zinc-blende AlSb(110) with a SnSe(010) (Cmcm) overlayer
functional: r2SCAN+rVV10
ideal work of separation: 0.423 J m-2
minimum distance across the interface d_min: 2.46 Å
interface dipole potential step ΔV: -1.18 eV

In(101) on TaN-ended TaN(11−21) (ε-TaN structure)
functional: r2SCAN+rVV10
ideal work of separation: 1.78 J m-2
work of adhesion W_ad (at most 2γ_metal): 1.03 J m-2
contact angle: 0 degrees
separation between the metal and substrate slabs: 2.29 Å

Fm-3m Au(100) on Fm-3m NdTe(100)
functional: r2SCAN+rVV10
ideal work of separation: 1.83 J m-2
minimum distance across the interface d_min: 2.86 Å
CPD: 2.06 eV

orthorhombic Sr2Nb2O7(010) with a hexagonal InN(11-20) overlayer
functional: r2SCAN+rVV10
ideal work of separation: 0.743 J m-2
minimum distance across the interface d_min: 2.25 Å
interface dipole potential step ΔV: 0.487 eV